Relaxed structures from a DFT study of the gas-phase protolysis Ga(C2H5)2I + HI → Ga(C2H5)I2 + C2H6

They can include metastable forms and fragments. Learned potentials proposed many of the starting structures.

A free molecule (2 C, 1 Ga, 5 H and 2 I atoms, singlet), relaxed in ωB97X-D3(BJ):
10
pbc="F F F"
Ga -1.341 0.506 0.636
C 0.226 -0.62 0.328
H 0.758 -0.693 1.292
H -0.156 -1.635 0.121
C 1.143 -0.122 -0.79
H 2.004 -0.795 -0.933
H 0.609 -0.054 -1.751
H 1.538 0.883 -0.574
I -1.775 2.524 -0.707
I -3.004 0.006 2.379
